According to r²SCAN+rVV10, RbVN$_{2}$ (Pbca, No. 61) has an incompressibility of 64 GPa.
According to r2SCAN meta-GGA, Lu$_{2}$Mg$_{3}$O$_{6}$ (C2/m, No. 12) has a heat of formation of -3.24 eV atom⁻¹.